Computed values

Task: estimate the r²SCAN with spin–orbit coupling result for Ti3Mn4Si4 [Immm].
Answer: orbital contribution to the Mn magnetic moment with spins oriented along the a axis 0.019 μ_B and Mn orbital moment for magnetization along the b axis 0.015 μ_B